We ran DFT (r2SCAN) on Zr<sub>2</sub>RhSi [Amm2, no. 38] and found that its DOS(E<sub>F</sub>) is 0.83 per eV per atom. We ran r2SCAN+rVV10 on K<sub>2</sub>Sn<sub>2</sub>Se<sub>5</sub> [C2/c, no. 15] and found that its bulk-to-shear modulus ratio is 1.98, its longitudinal sound velocity is 3.12 km s⁻¹, its speed of sound (transverse waves) is 1.72 km s⁻¹, its average speed of sound is 1.91 km s⁻¹, its Debye temperature is 184 K and its glass limit of κ<sub>lat</sub> is 0.38 W/mK. When CsLiAm2O4 [Cmcm] is calculated with DFT (r2SCAN), the absolute value of the nuclear quadrupole coupling constant of lithium is 0.213 MHz and the position of the highest-frequency peak in the lithium NQR spectrum is 0.109 MHz. We ran r2SCAN+U+rVV10 on ordered Rb<sub>1.5</sub>Li<sub>0.5</sub>MnCl<sub>4</sub> [P-3m1, no. 164] and found that its rubidium 4p occupation number per atom is 6.0, its normalized first moment of the occupied Rb 4p projected density of states about the VBM is -9.24 eV, its manganese 3d occupation number per atom is 5.2, its normalized first moment of the occupied Mn 3d projected density of states about the VBM is -2.40 eV, its chlorine 3p occupation number per atom is 5.7 and its normalized first moment of the occupied Cl 3p projected density of states about the VBM is -1.87 eV. We ran DFT (r2SCAN) on Hf<sub>3</sub>Cu<sub>4</sub>Ge<sub>4</sub> [Immm, no. 71] and found that its plasma energy ħω_p is 3.67 eV, its √⟨v_F²⟩ is 4.46 ×10⁵ m/s, its ρ·λ is 17.8 ×10⁻¹⁶ Ω m², its min. plasma freq. is 3.27 eV, its maximum plasma energy ħω_p is 4.21 eV and its resistivity–mean free path product along the best axis is 13.7 ×10⁻¹⁶ Ω m². When Ca<sub>3</sub>NS [C2/c, no. 15] is calculated with r2SCAN shifted to the HSE06 gap, the calculated energy difference ΔE (absorption onset minus band gap) is 0.41 eV, the energy at which direct absorption first reaches 10 per micrometre is 1.13 eV, the 589 nm absorption coefficient due to k-conserving transitions is 11 per μm and the ideal solar cell efficiency for a 0.5 μm thick absorber with direct absorption only is 16.0 %. We ran DFT (r2SCAN) on Ti5GaAs2 [I4/mcm] and found that its G is 75.7 GPa, its Young modulus is 193 GPa, its Poisson's ratio (μ) is 0.28, its theoretical density is 6.07 g/cm3, its B is 142 GPa and its universal elastic anisotropy index is 0.57. When Sc<sub>3</sub>Mg<sub>2</sub>Pd<sub>2</sub> [C2/m, no. 12] is calculated with DFT (r2SCAN), the ρλ product along the least favorable axis is 24.7 ×10⁻¹⁶ Ω m². When CsLaTeBr<sub>2</sub> [Cmcm, no. 63] is calculated with r2SCAN+rVV10, the calculated lowest direct energy gap with spin–orbit effects is 1.30 eV. We ran r2SCAN+U+rVV10 on V<sub>3</sub>TeCl<sub>7</sub> [P3m1, no. 156] and found that its main component V<sub>zz</sub> of the EFG tensor at V is 6.97 ×10²¹ V/m², its V-site field-gradient asymmetry parameter is 0.06, its absolute value of the nuclear quadrupole coupling constant of vanadium is 8.77 MHz, its position of the highest-frequency peak in the vanadium NQR spectrum is 1.88 MHz, its main component V<sub>zz</sub> of the EFG tensor at Te is -3.63 ×10²¹ V/m² and its Te-site field-gradient asymmetry parameter is 0.07. We ran DFT (r2SCAN) on Ti3AuC [Pm-3m] and found that its titanium 3d occupation number per atom is 2.8, its centroid of the occupied Ti 3d PDOS (E<sub>F</sub> = 0) is -2.23 eV, its gold 5d occupation number per atom is 9.5, its centroid of the occupied Au 5d PDOS (E<sub>F</sub> = 0) is -5.10 eV, its carbon 2p occupation number per atom is 3.4 and its centroid of the occupied C 2p PDOS (E<sub>F</sub> = 0) is -3.70 eV. We ran DFT (r2SCAN) on FeNi2Au [Pmmm] and found that its net magnetization is 1.1 Bohr magnetons per atom. We ran r2SCAN+rVV10 on C<sub>8</sub>H<sub>20</sub>AuF<sub>6</sub>N<sub>4</sub>P [C2/m, no. 12] and found that its nitrogen 2p occupation number per atom is 3.4, its normalized first moment of the occupied N 2p projected density of states about the VBM is -5.10 eV, its hydrogen 1s occupation number per atom is 0.7, its normalized first moment of the occupied H 1s projected density of states about the VBM is -5.46 eV, its gold 5d occupation number per atom is 9.5 and its normalized first moment of the occupied Au 5d projected density of states about the VBM is -1.97 eV. When Nd<sub>5</sub>Pm<sub>3</sub>N<sub>8</sub> [R-3m, no. 166] is calculated with DFT (r2SCAN) (remark: 4f levels left out), the energy above the ground-state hull is 1 meV/atom and the theoretical density is 7.77 g/cm3. When CsBi2Br7 [P-1] is calculated with r2SCAN+rVV10, the mean atoms-in-molecules (AIM) charge on Cs is 0.87 e, the mean atoms-in-molecules (AIM) charge on Bi is 1.50 e and the mean atoms-in-molecules (AIM) charge on Br is -0.55 e. We ran DFT (r2SCAN) on Na<sub>3</sub>Sc<sub>3</sub>ZrS<sub>8</sub> [R-3m, no. 166] and found that its energy above the ground-state hull is 0.0 meV/atom, its cohesive energy is 4.95 eV atom⁻¹ and its theoretical density is 2.85 g/cm3. We ran r2SCAN + spin-orbit coupling on RbYZnCl<sub>6</sub> [P-31c, no. 163] and found that its spin splitting ΔE<sub>VB</sub> is 0.00 meV, its linear spin-splitting coefficient for holes is 0.00 eV Å, its conduction-band spin splitting is 0.00 meV and its SOC-induced spin-splitting parameter α (conduction band) is 0.00 eV Å. When RbScVCl<sub>6</sub> [P-31c, no. 163] is calculated with r2SCAN+U+rVV10, the site-resolved magnetic moment (V) is 2.49 Bohr magnetons. When Sr9Pb3N2 [P-3m1] is calculated with DFT (r2SCAN), the mean atoms-in-molecules (AIM) charge on Sr is 1.26 e, the mean atoms-in-molecules (AIM) charge on Pb is -2.31 e and the mean atoms-in-molecules (AIM) charge on N is -2.01 e. We ran DFT (r2SCAN) on Hf<sub>3</sub>Co<sub>2</sub>Cu<sub>3</sub> [P-62m, no. 189] and found that its magnitude of the Co spin magnetic moment with spin-orbit coupling is 0.54 Bohr magnetons. When Sc<sub>4</sub>CoPd [C2/c, no. 15] is calculated with DFT (r2SCAN), the DOS(E<sub>F</sub>) is 0.78 per eV per atom. When GaPaV<sub>2</sub>O<sub>8</sub> [Cmmm, no. 65] is calculated with DFT (r2SCAN), the volume per atom is 11 Å^3/atom. We ran DFT (r2SCAN) on LaCrO4Cl [C2/m] and found that its formation energy is -2.6 eV atom⁻¹. We ran hybrid DFT (HSE06) on CaAl<sub>2</sub>Sb<sub>2</sub>O<sub>7</sub> [R32, no. 155] and found that its calculated E<sub>g</sub> (direct) is 4.65 eV, its calculated E<sub>gap</sub> with SO coupling is 4.30 eV and its calculated lowest direct energy gap with spin–orbit effects is 4.63 eV. When Li<sub>2</sub>LaAlO<sub>4</sub> [I-42m, no. 121] is calculated with DFT (r2SCAN), the effective mass of electrons is 1.30 m₀. We ran r2SCAN+U on Fr<sub>2</sub>NaNiF<sub>6</sub> [I4/mmm, no. 139] and found that its site-resolved magnetic moment (Ni) is 0.93 Bohr magnetons. When Rb<sub>4</sub>AgF<sub>5</sub> [I4, no. 79] is calculated with DFT (r2SCAN), the effective mass of electrons is 0.59 m₀. We ran r2SCAN+rVV10 on CsAlP<sub>2</sub>Se<sub>3</sub>S<sub>4</sub> [C2, no. 5] and found that its energy above the ground-state hull is 2 meV/atom, its cohesive energy is 3.60 eV atom⁻¹ and its theoretical density is 3.31 g/cm3. When BaMnSe<sub>3</sub> [P2<sub>1</sub>/m, no. 11] is calculated with r2SCAN+rVV10, the Mn–Se nearest-neighbor distance is 2.39 Å and the Ba–Se nearest-neighbor distance is 3.30 Å. When Ca<sub>2</sub>PdAu<sub>3</sub> [Pmm2, no. 25] is calculated with DFT (r2SCAN), the absorptive part ε<sub>2</sub> of the interband dielectric function averaged from 800 to 2500 nm is 14. We ran r2SCAN+rVV10 on Ag<sub>2</sub>CdSnS<sub>4</sub> [I-42m, no. 121] and found that its main component V<sub>zz</sub> of the EFG tensor at S is 11.3 ×10²¹ V/m², its S-site field-gradient asymmetry parameter is 0.46, its absolute value of the nuclear quadrupole coupling constant of sulfur is 18.9 MHz and its position of the highest-frequency peak in the sulfur NQR spectrum is 9.78 MHz. When FrY<sub>2</sub>CuS<sub>4</sub> [Cmcm, no. 63] is calculated with DFT (r2SCAN), the electron DOS effective mass is 0.82 m₀, the effective density of states for electrons at T = 300 K is 1.9e+19 per cm³, the gap to the next-higher conduction band is 0.03 eV, the effective mass of a hole (m*<sub>h</sub>) is 2.0 m₀, the hole DOS mass m<sub>dh</sub> is 3.2 m₀ and the N<sub>v</sub> at 300 K is 1.4e+20 per cm³.